Simulation summary

The etch step *ZnF2 + *O + HF(g) + HF(g) → *ZnF2-F + *O-H + HF(g), where F is shared with Zn and Zn (HF splitting its H-F bond over ZnF2 and O, with a second HF as the proton's relay) on wurtzite ZnO(0001), fluorinated, bridging F at 5.6 nm⁻² (in-plane cell area of 1.08 nm²) was studied in r2SCAN+rVV10 (remark: the polar slab has an unscreened field), where its position of the slab's highest filled level prior to reaction, with the vacuum level set to zero equals -6.81 eV and its vacuum-referenced lowest unoccupied eigenvalue of the slab prior to the step equals -5.22 eV.

Within RPBE on rescaled r2SCAN geometries, a free-standing [0001] nanowire (d = 1.09 nm) of Cu2Al3 (P-3m1, no. 164) (modeled as a periodic Al19Cu13 cell of 32 atoms) (remark: this method missed its lab check on elements' work functions) is found to have a work function of 4.32 eV.

In on P's site in zinc-blende InP (F-43m) (charge -1, spin 1/2, about Cs symmetry, nucleus: P with 4 In at 2.54 to 2.57 Å, 4.32 Å from the atom with the most spin) was studied in HSE06 (remark: the isotropic part lacks core polarization), where its isotropic component of the phosphorus-31 hyperfine tensor equals 45.4 MHz and its anisotropic part of the ³¹P hyperfine tensor, (A∥ − a_iso)/2 equals 13.4 MHz.

Within PBEsol on HSE06 geometries, a manganese–vacancy defect pair (MnGa–VGa) in alpha-gallium nitride (charge -2, spin 3/2, about Cs symmetry, nucleus: Ga with 4 N at 1.94 to 1.96 Å, 3.18 Å from the atom with the most spin) (remark: may be spin-contaminated) is found to have a ⁶⁹Ga quadrupole coupling constant of 5.16 MHz and a net unpaired spin inside the atomic Voronoi polyhedron of 0.005 electrons.

Within PBEsol ΔSCF on r2SCAN+rVV10 geometries, a Hf atom (bonded to 4 Cl, and to 2 Ta of the surface) of intact adsorbed HfCl4 on bare Ta(110) (coverage 0.81 per nm²) (remark: its lab check passed, but had no case like this; partly dissociated, with a bond stretched by over 18%; its calibration, in a metal, may not carry over; less sure for a transition metal in a compound) is found to have a BE(Hf 4f7/2) relative to the Fermi edge with single-line experimental calibration of 15.02 eV.

Within ωB97M-V/SMD//B3LYP-D4 with no outer waters, the monocation [BaBr(H2O)7]⁺ in water solution (distorted dodecahedral, singlet) is found to have a q_IAO(Ba) of 1.82 e, an IAO partial charge on coordinated Br of -0.84 e, a ⟨q_IAO⟩ of the H₂O ligands of 0.00 e and a q_IAO(most positive H) of 0.425 e.

A surface O atom (bonded to H and 2 Hf; donating an H bond to S; 0.4 Å below the adsorbate-free surface's top heavy atom) beside reacted H2S (split into SH (on Hf) and H (on O)) on clean a-HfO2 slab (at a coverage of 0.84/nm²) was studied in r2SCAN+rVV10 (remark: one small patch, and a learned potential made the glass; other products may be lower), where its length of the O–H bond equals 0.97 Å, its smallest bonded O–Hf distance equals 2.16 Å, its distance from O to its farthest bonded Hf neighbor equals 2.18 Å and its d(H···S) of the donated H-bond equals 2.64 Å.

Within harmonic transition-state theory on r2SCAN+rVV10//rev-vdW-DF2, the reaction Si2Cl6* → 2 SiCl3* on Co/Si-terminated CoSi(100) precovered with 2.6 acac per nm² (1.56 nm² cell, acac: acetylacetonate) (remark: the same calculation in rev-vdW-DF2 missed its lab check on clean surfaces' barriers; a lower path, on which other bonds change too, may exist; the slab's lower magnetic state isn't used; may be too fast, as any rise to the separated fragments isn't counted) is found to have a 200 °C forward rate constant, log10(k/s⁻¹) of -13.9, a 300 °C forward rate constant, log10(k/s⁻¹) of -9.4, a 400 °C forward rate constant, log10(k/s⁻¹) of -6.3 and a log10 of the reactive sticking coefficient at 300 °C, neglecting site blocking by the layer of -22.0.